Simulation summary

amorphous InGaZnO4 quenched at 3 K/ps, O atom (bonded to 1 Ga and 3 Zn; 3.02 Å from the defect) at interstitial H (charge -1; as a hydroxyl; nearest metals Ga at 2.4 Å, Zn at 2.5 Å, Ga at 2.5 Å, Zn at 2.7 Å and Zn at 2.8 Å)
functional: LAK on r2SCAN geometries
remark: such values missed their lab check; a learned potential made the glass; it may ionize in a larger cell; metals trap two of the electrons, and in HSE06 such forms are almost never as stable as charge +1; includes a lasting rearrangement of the glass
quadrupole coupling C_Q of ¹⁷O: -1.71 MHz

gas-phase dissociation AlMe(NH3)⁺ → Al(NH3) + CH3⁺
functional: ωB97M-V//ωB97X-D3(BJ)
remark: not checked against measurements; a structure keeps a stray imaginary mode
dissociation energy at 0 K: 6.47 eV

t-phase (P42/nmc) ZrO2 with Ta dopants on 12.5% and compensating vacancies on 3.12% of the cation sublattice, zero pressure, one Zr27Ta4O64 SQS
functional: r2SCAN+rVV10
remark: this method missed its lab check; the tetragonal cell is distorted, and is tetragonal only on average
mean static permittivity (at fixed strain): 44.5
lowest principal static permittivity (at fixed strain): 22.4
middle principal static permittivity (at fixed strain): 50.4
highest principal static permittivity (at fixed strain): 60.7

clean AlN(10-10) surface, W atom (in F4W; bonded to 4 F, and to 2 N of the surface) of reacted WF6 (split into F4W (on Al and N) and 2 × F (on Al)), 1.08 nm⁻² coverage
functional: r2SCAN ΔSCF on r2SCAN+rVV10 geometries
remark: not checked against measurements; other products may be lower; less sure for a transition metal in a compound
initial-state part of the W 4f7/2 shift (relative to W bonded to 6 F in gaseous WF6): -3.45 eV

amorphous SiO2 with 4.1 OH per nm², reaction [C2H3O2]* + TiCl4 → Cl* + [C2H3O2]TiCl3 at a full inhibitor layer of acetic acid (bound by AcOH + OH* → C2H3O2* + H2O; 3.4 per nm²), less one molecule per cell,, 1.45 nm² cell, gas at 10 Pa
functional: transition-state theory on r2SCAN+rVV10
remark: not checked against measurements; an unconfirmed saddle; one patch of a glass that a learned potential made; the slab has a lower form; with estimated vibrations
log10 of the net rate per site in s⁻¹, ignoring competing reactions (150 °C): -6.8
log10 of the net rate per site in s⁻¹, ignoring competing reactions (250 °C): -5.5
log10 of the net rate per site in s⁻¹, ignoring competing reactions (350 °C): -4.5

gas-phase dissociation isoprene → CH2CHC(CH2)2 + H, parent molecule: 2-methyl-1,3-butadiene
functional: r2SCAN-D4//ωB97X-D3(BJ)
remark: not checked against measurements
bond dissociation energy at 0 K: 3.58 eV

rhombohedral-stacked MoS2 bilayer in the AbA BcB configuration, biaxial strain of +1%, stacking sequence read from the bottom up, capital letters denote anions
functional: DFT (LDA)
remark: not checked against measurements
interlayer spacing between the facing atomic planes: 2.870 Å
electrostatic potential step (vacuum above minus below): -89.1 mV
interlayer shear mode of rigid layers: 26.3 cm-1
interlayer breathing mode of rigid layers: 38.5 cm-1
splitting of the top two valence bands at K: 99 meV
mean electrostatic potential at the upper layer's atoms minus the lower's: -86.7 mV

monoclinic hafnium(IV) oxide, native O interstitial, charge +1, spin 1/2, about C1 symmetry, nucleus: O with 1 O at 1.38 Å and 3 Hf at 2.17 to 2.34 Å, 1.38 Å from the atom with the most spin
functional: r2SCAN on HSE06 geometries
quadrupole coupling eQVzz/h of ¹⁷O: -15.4 MHz
net spin on the atom (in its Voronoi cell): 0.143 electrons